According to GGA-PBEsol, a (11-20) slab of trigonal ordered Cd₀.₅Hg₀.₅Te (No. 156) (4.6 Å film) has an EA of 3.43 eV.
At the GGA-PBEsol level, a (0 1 0) slab of monoclinic AlGa₂B₂As₅ (No. 8) (5.6 Å film) shows an EA of 5.01 eV.
According to HSE, a sheet of SnInTe has an EA of 4.28 eV.
At the LDA level, a (1 0 0) slab of triclinic RbICl (No. 2) (13.7 Å film) shows an EA of 3.76 eV.
At the LDA level, a sheet of InAlSe3 (remark: doubtful) shows an EA of 5.35 eV.
At the r²SCAN level, a (1 0 0) slab of tetragonal PbCa₄Te₅ (No. 139) (9.0 Å film) shows an EA of 3.15 eV.
At the HSE level, a (0 0 1) slab of orthorhombic Ca₂BN₂F (No. 62) (9.9 Å film) shows an EA of 1.59 eV.
According to MS-B86bl, a (0 0 1) slab of monoclinic strontium zirconium trioxide (SrZrO₃) (No. 15) (11.1 Å film) has an EA of 1.50 eV.
According to GAM, a (10-10) slab of rhombohedral ordered Sc₀.₅Ga₀.₅N (No. 166) (5.4 Å film) has an EA of 2.61 eV.
According to r2SCAN+rVV10, a (10-10) slab of rhombohedral TiTl₂LiCl₆ (No. 148) (8.0 Å film) (remark: doubtful: the smearing may have much effect on the result) has an EA of 4.52 eV.
According to HISS, a (1 1 0) slab of orthorhombic Co₂RhRb₂S₄ (No. 69) (7.4 Å film) has an EA of 3.60 eV.
At the WC level, the (101) surface of CaWO4 (I41/a) (4.7 Å film) shows an EA of 2.45 eV.